Calculated properties

LiTiNb2In2 (P4mm) | linear response in PBEsol | electron-phonon coupling λ: 0.63
AuCdPb (F-43m) | linear response in PBEsol | electron-phonon coupling λ: 0.42
HfZrCu (Ima2) | linear response in r2SCAN | electron-phonon coupling λ: 1.39
Li2CuSi (F-43m) | linear response in PBEsol | electron-phonon coupling λ: 0.30
SnP3 (R-3m) | linear response in r2SCAN | electron-phonon coupling λ: 0.35
RaAu2 (I4_1/amd) | linear response in PBEsol | electron-phonon coupling λ: 0.31
CaPdH (P4/mmm) | linear response in PBEsol | electron-phonon coupling λ: 0.34
Hf2Ni (I4/mcm) | linear response in PBEsol | electron-phonon coupling λ: 0.60
BaIrAs (P2_13) | linear response in PBEsol | electron-phonon coupling λ: 0.29
Th2CP (R-3m) | linear response in PBEsol | electron-phonon coupling λ: 0.49
Zn2Al (P6_3/mmc) | linear response in PBEsol | electron-phonon coupling λ: 0.40
LaRu2P2 (I4/mmm) | linear response in PBEsol | electron-phonon coupling λ: 0.67